At the r2SCAN level, Ta₇Ir (space group Pm-3) shows a nearest-neighbour spacing d(Ta–Ta) of 2.58 Å and a Ta–Ir nearest-neighbor distance of 2.90 Å.